- WNbS₂Se₂, As substituting for Se (As_Se) (next to 2 Nb and 1 W) in a sheet, under +1.6% of biaxial strain in its plane, 12.5% As: DFT (PBEsol) DOS within ~0.4 eV of EF 0.487 states/eV per atom
- orthorhombic ordered CuSe₀.₅Te₀.₅ (Pmm2), In substituting for Cu (In_Cu) (8-fold site), 1 in 16: r2SCAN meta-GGA DOS within ~0.4 eV of EF 0.360 states/eV per atom
- hexagonal MoZrSe₄ (P6̄m2), P substituting for Se (P_Se) (next to 3 Zr), 1 in 16: r2SCAN+SOC DOS within ~0.4 eV of EF 0.185 states/eV per atom
- monoclinic ReWS₃Te (P2₁/m): r2SCAN+rVV10 DOS within ~0.4 eV of EF 0.358 states/eV per atom
- orthorhombic Ag₈K₂Te₃Se₃ (Pmm2): DFT (PBEsol) DOS within ~0.4 eV of EF 0.338 states/eV per atom
- trigonal In₃AsSb₂ (P3m1): PBEsol+D3(BJ) (remark: doubtful) DOS within ~0.4 eV of EF 0.061 states/eV per atom
- alpha-zirconium, Hf on a lattice site (Hf_Zr), 1 in 36: rSCAN DOS within ~0.4 eV of EF 0.963 states/eV per atom
- monoclinic ordered Ta₁.₅Nb₀.₅C (P2/m), B substituting for C (B_C) (site 2 of 4), 6.25% B: DFT (PBEsol) DOS within ~0.4 eV of EF 0.379 states/eV per atom
- CrCo2Al (Fm-3m), Mn substituting for Cr, 1 in 8: DFT (PBEsol) DOS within ~0.4 eV of EF 0.857 states/eV per atom, spin polarization near the Fermi level 85.51 %, total spin moment ms of the cell 25 μB, largest atomic spin magnetic moment 2.849 μB
- hexagonal MoTaS₄ (P6̄m2), Re substituting for Mo (Re_Mo), under -1.2% of biaxial strain in the (0001) plane, 1 in 4: r2SCAN+rVV10 DOS within ~0.4 eV of EF 0.397 states/eV per atom
- SnSi2Ge3 (P3m1): DFT (PBEsol) DOS within ~0.4 eV of EF 0.059 states/eV per atom
- trigonal Al₂Ni (P3̄m1), Cd substituting for Al (Cd_Al), 5.56% Cd: DFT (PBEsol) DOS within ~0.4 eV of EF 0.438 states/eV per atom
- β-Mn-type Al₂Mo₃C, Si substituting for C (Si_C), 1 in 4: DFT (PBE) DOS within ~0.4 eV of EF 0.630 states/eV per atom
- elemental silver: DFT (PBEsol) DOS within ~0.4 eV of EF 0.277 states/eV per atom, isotropically averaged Drude plasma energy 9.226 eV, ρ × λ (directional average) 8.323 10⁻¹⁶ Ω m² [measured: plasma energy 9.02 eV (Drude fit to optical data)]
- trigonal ZnMg₂Au₃ (P3̄m1): DFT (PBEsol) DOS within ~0.4 eV of EF 0.259 states/eV per atom, max. Γ phonon freq. (computed cell) 263.5 cm⁻¹, isotropically averaged Drude plasma energy 8.303 eV, unscreened plasma energy in the basal plane 8.272 eV, Drude plasma frequency for light polarized along c 8.363 eV, ρ × λ (directional average) 9.376 10⁻¹⁶ Ω m²
- cubic SnCoRu₂ (Fm3̄m), neutral Sn-on-Co antisite defect (Sn_Co), 32-atom cell: rSCAN DOS within ~0.4 eV of EF 0.934 states/eV per atom, spin polarization near the Fermi level -49.56 %, total spin moment ms of the cell 23.78 μB, largest atomic spin magnetic moment 2.243 μB
- rhombohedral Ga₂GeSe (R3m), Sn substituting for Ga (Sn_Ga) (next to 3 Ge and 1 Se), 1 in 32: r2SCAN+rVV10 DOS within ~0.4 eV of EF 0.136 states/eV per atom
- orthorhombic CSi₇ (Amm2), neutral Si-on-C antisite defect (Si_C), 32-atom cell: GFN1-xTB (tight binding) DOS within ~0.4 eV of EF 0.154 states/eV per atom
- alpha-Ta5Si3 (I4/mcm), Nb substituting for Ta (4-fold site), 5% Nb: DFT-LDA DOS within ~0.4 eV of EF 0.360 states/eV per atom
- B2 RuTi (Pm-3m), Zn substituting for Ti, 25% Zn: WC DOS within ~0.4 eV of EF 0.631 states/eV per atom
- ThCr2Si2-type Zn₂BaAs₂, neutral Zn-on-As antisite defect (Zn_As), 25-atom cell: DFT (PBEsol) DOS within ~0.4 eV of EF 0.241 states/eV per atom
- orthorhombic Ge₂Si₅C (Pmm2), neutral C vacancy (V_C), 32-atom cell: GFN1-xTB (tight binding) DOS within ~0.4 eV of EF 0.239 states/eV per atom
- monoclinic ordered Ge₂.₅Si₁.₅C (Cm): GFN1-xTB (tight binding) DOS within ~0.4 eV of EF 0.103 states/eV per atom, G_VRH 44.96 GPa, E_VRH 115.6 GPa, Poisson's ratio (Voigt–Reuss–Hill average) 0.286
- KBi2 (Fd-3m), neutral Bi vacancy, 24-atom cell: DFT (PBEsol) (remark: doubtful: the k-mesh, or the interpolation on it, may be too coarse) DOS within ~0.4 eV of EF 0.296 states/eV per atom